Computed values

WMo3N4 [P63mc], at 5 GPa | PET-OMAD-S (machine-learned potential) | V/N 10 A^3/atom
TiTaGe2Si2 [C2] | PET-OMAD-S (machine-learned potential) | V/N 15 A^3/atom
FeCoB [Ima2], +1.5% equibiaxial strain in (001) | DFT-PBEsol | V/N 9 A^3/atom
CsKNiF6 [F-43m] | PET-OMAD-S+D3(BJ) (machine-learned potential) | V/N 17 A^3/atom